DFT results

Formula & Space group & System & Theory & Remark & Result \\
\hline
monoclinic Mo$_2$Nb$_2$S$_7$Se & Pm & - & MS1 & - & average DOS within approximately ±0.4 eV of the Fermi level 0.483 states/eV per atom \\
IrZn8 & I4/mmm & (100) surface, 8.1 Å film & PET-MAD-S 1.6 (machine-learned potential) & - & surface energy 0.96 J/m^2 \\
monoclinic Al$_2$InP$_2$Sb & Cm & Se on the P site (Se$_{\mathrm{P}}$) (next to 2 Al and 2 In), 25% Se doping & r2SCAN meta-GGA & - & a-axis lattice constant 13.51 angstrom; unit-cell parameter b 4.212 angstrom; lattice parameter c 5.918 angstrom; average distance from the dopant site to its 4 nearest neighbors 2.637 angstrom; relative variation of the volume per atom 3.055 % \\
monoclinic ZnBe$_2$Te$_3$ & Cc & neutral Be antisite on the Zn site (Be$_{\mathrm{Zn}}$), supercell size: 36 atoms, reference: pure elements & MACE-MPA-0 (machine-learned potential) & - & E$_f$ 0.26 eV \\
monoclinic NiRhY$_3$ & P2$_1$/m & (110) slab, 13.7 Å thick layer & r2SCAN meta-GGA & - & average DOS within approximately ±0.2 eV of the Fermi level 0.794 states/eV per atom \\
TiTa2W3 & P4/mmm & Hf substituting for Ta, 1 in 8 & r2SCAN meta-GGA & - & average DOS within approximately ±0.4 eV of the Fermi level 1.081 states/eV per atom \\
Sc2ZrPd & P4/mmm & (110) surface, 11.6 Å film & HSE06 hybrid DFT & - & calculated bandgap 0.00 eV \\
rhombohedral Ni$_2$Co$_3$Ru$_2$ & R3m & - & DFT (PBEsol) & - & average DOS within approximately ±0.2 eV of the Fermi level 1.427 states/eV per atom; spin polarisation near the Fermi level -30.64 %; maximum spin magnetic moment on a single atom 1.413 Bohr magnetons \\
Sc2CF2 MXene & P-3m1 & - & r2SCAN meta-GGA & - & K$_0$ 70 GPa \\
orthorhombic Zn$_2$Au$_2$Ti & Cmcm & - & DFT (PBEsol) & - & average DOS within approximately ±0.4 eV of the Fermi level 0.444 states/eV per atom \\
tetragonal Au$_4$AgBa$_2$Sb$_3$ & P$\bar{4}$m2 & - & DFT (PBEsol) & - & V/N 25.1 Å3/atom \\
rhombohedral InTl$_2$ScBr$_6$ & R3 & Se on the Br site (Se$_{\mathrm{Br}}$) (site 2 of 2), 1 in every 18 substituted & HSE06 hybrid DFT & doubtful: a label or description may not fit the structure that was computed & average distance from the dopant site to its nearest neighbor 2.604 angstrom \\